Computed values

Within PET-OMAD-S (machine-learned potential), a neutral missing Ta atom (v(Ta)) in intermetallic HfTaPd6 [P6_3/mmc] (48-atom cell, μi = μi(pure element)) is found to have a defect formation enthalpy ΔHf of 2.06 eV. Pb6S5Te [P2/m] was studied in HSE06, where its formation energy from the elements equals -0.53 eV/atom. Within PBEsol, the intermetallic TaRu (110) surface [Cmmm] (film thickness 9.0 Å) is found to have a DOS within ~0.2 eV of EF of 0.632 states/eV per atom. Within TM, the chromium platinum antimonide CrPt6Sb [P4/mmm] is found to have a DOS within ~0.4 eV of EF of 0.890 states/eV per atom, a spin polarisation of the electronic states near the Fermi level of 44.87 % and a largest local magnetic moment (spin contribution) of 3.007 Bohr magnetons. intermetallic Zr4AgZn [P4/mmm] was studied in HISS+SOC, where its calculated E_gap equals 0.00 eV. the intermetallic MgLaZn (10-10) surface [P-62m] (film thickness 6.4 Å) was studied in PBEsol (remark: doubtful), where its DOS within ~0.2 eV of EF equals 1.107 states/eV per atom. ordered HfIn0.5Al0.5 [P4/mmm] was studied in r²SCAN+rVV10+SOC, where its calculated E_gap equals 0.00 eV. Al at the Pt position (Al(Pt)) in intermetallic Fe6PtNi2 [C2/m] (1 out of 4) was studied in r2SCAN (remark: doubtful: the cells may differ in a second way, such as a distortion that only some of them made, so their differences needn't come from the stated change), where its DOS within ~0.4 eV of EF equals 0.687 states/eV per atom, its spin polarisation of the electronic states near the Fermi level equals -58.47 %, its total spin moment per cell equals 73.9 Bohr magnetons and its largest local magnetic moment (spin contribution) equals 2.980 Bohr magnetons. A neutral missing S atom (v(S)) (next to 1 Cr and 2 Ta) in tantalum chromium sulfide Ta2CrS6 [C2/m] (36 atoms/cell) was studied in r²SCAN+rVV10 (remark: doubtful: the cell isn't fully relaxed), where its DOS within ~0.4 eV of EF equals 0.245 states/eV per atom, its spin polarisation of the electronic states near the Fermi level equals -31.52 %, its total spin moment per cell equals 10.28 Bohr magnetons and its largest local magnetic moment (spin contribution) equals 2.748 Bohr magnetons. Within vdW-DF-cx, P at the Se position (P(Se)) (site 1 of 3) in Hg5ZnS3Se3 [P3m1] (1 out of 9) (remark: doubtful: it includes the strain energy of another functional's geometry) is found to have an energy of substitution of 0.89 eV. intermetallic Hg4AgPd4 [I4/mmm] was studied in r2SCAN, where its volume equals 17.9 Å^3/atom. Within optB88-vdW, the intermetallic Zr3Ir2PdAl3 (10-10) surface [P-62m] (film thickness 12.3 Å) is found to have a calculated E_gap of 0.00 eV. The (0001) surface of potassium calcium bromide (KCaBr3) [R-3] (film thickness 14.3 Å) was studied in HSE12, where its calculated minimum direct band gap equals 6.007 eV. A neutral missing As atom (v(As)) (site 2 of 2) in In3AlP3As [Cm] (32-atom cell, μi = μi(pure element)) was studied in r2SCAN, where its defect formation enthalpy ΔHf equals 3.38 eV. Within PBEsol, a neutral missing Ga atom (v(Ga)) (site 3 of 6) in InGa6As6Sb [Cm] (42 atoms/cell) (remark: doubtful) is found to have a total spin moment per cell of 0.278 Bohr magnetons and a largest local magnetic moment (spin contribution) of 0.041 Bohr magnetons. the intermetallic Ta10Nb3 (010) surface [P-1] (film thickness 10.8 Å) was studied in PBEsol, where its surface formation energy equals 2.91 J/m^2.